| Crystal | Symmetry | Functional | Result |
|---|---|---|---|
| trigonal Tl3MgCd2F9 | P-3m1 | r2SCAN shifted to the HSE06 gap | n(0) 1.76; clamped-ion dielectric permittivity ε(∞) 3.11; 589 nm refractive index 1.80; optical birefringence (λ → ∞) 0.001; birefringence at 589 nm 0.001; Vd 34 |
| V2OF5 | P1 | r2SCAN+U shifted to the HSE06 gap | n(0) 1.81; clamped-ion dielectric permittivity ε(∞) 3.27; 589 nm refractive index 1.90; optical birefringence (λ → ∞) 0.070; birefringence at 589 nm 0.080; Vd 8.9 |
| monoclinic NaAg2YF6 | C2/m | r2SCAN shifted to the HSE06 gap | n(0) 1.55; clamped-ion dielectric permittivity ε(∞) 2.41; 589 nm refractive index 1.57; optical birefringence (λ → ∞) 0.007; birefringence at 589 nm 0.008; Vd 60 |
| triclinic C24H26O6S2 | P-1 | r2SCAN+rVV10 shifted to the HSE06 gap | n(0) 1.78; clamped-ion dielectric permittivity ε(∞) 3.15; 589 nm refractive index 1.83; optical birefringence (λ → ∞) 0.315; birefringence at 589 nm 0.377; Vd 17 |
| orthorhombic Ba3GaS4Cl | Pnma | r2SCAN+rVV10 shifted to the HSE06 gap | n(0) 2.13; clamped-ion dielectric permittivity ε(∞) 4.56; 589 nm refractive index 2.21; optical birefringence (λ → ∞) 0.049; birefringence at 589 nm 0.054; Vd 22 |
| orthorhombic Ra2MnAs2 | Ibam | r2SCAN+rVV10 shifted to the HSE06 gap | n(0) 3.00; clamped-ion dielectric permittivity ε(∞) 9.01; 589 nm refractive index 3.81; optical birefringence (λ → ∞) 0.228; birefringence at 589 nm 0.625; direct absorption onset at α = 1 μm⁻¹ 1.51 eV |
| monoclinic Tl2USnTe4 | P2/m | r2SCAN+rVV10 shifted to the HSE06 gap | n(0) 3.46; clamped-ion dielectric permittivity ε(∞) 12.0; 589 nm refractive index 3.82; optical birefringence (λ → ∞) 0.155; birefringence at 589 nm 0.955; direct absorption onset at α = 1 μm⁻¹ 1.32 eV |
| monoclinic CuZn2TeO6 | P2_1/c | r2SCAN shifted to the HSE06 gap | n(0) 2.02; clamped-ion dielectric permittivity ε(∞) 4.09; 589 nm refractive index 2.08; optical birefringence (λ → ∞) 0.115; birefringence at 589 nm 0.150; Vd 23 |
| orthorhombic DyMoB4 | Pbam | r2SCAN shifted to the HSE06 gap | n(0) 5.39; clamped-ion dielectric permittivity ε(∞) 29.1; 589 nm refractive index 3.87; optical birefringence (λ → ∞) 0.515; birefringence at 589 nm 0.281; direct absorption onset at α = 1 μm⁻¹ 0.63 eV |
| trigonal CsLaMnCl6 | P312 | r2SCAN+U+rVV10 shifted to the HSE06 gap | n(0) 1.64; clamped-ion dielectric permittivity ε(∞) 2.68; 589 nm refractive index 1.66; optical birefringence (λ → ∞) 0.018; birefringence at 589 nm 0.021; Vd 41 |
| TbCu(SO4)(OH)3 | Pnma | r2SCAN shifted to the HSE06 gap | n(0) 1.64; clamped-ion dielectric permittivity ε(∞) 2.70; 589 nm refractive index 1.66; optical birefringence (λ → ∞) 0.033; birefringence at 589 nm 0.037; Vd 65 |
| orthorhombic CH4N4O2 | Fdd2 | r2SCAN+rVV10 shifted to the HSE06 gap | n(0) 1.77; clamped-ion dielectric permittivity ε(∞) 3.14; 589 nm refractive index 1.82; optical birefringence (λ → ∞) 0.372; birefringence at 589 nm 0.424; Vd 23 |